Calculated properties

Calculations on Sr2PtH6 (I4/mmm) with HSE yield a calculated direct band gap of 2.22 eV.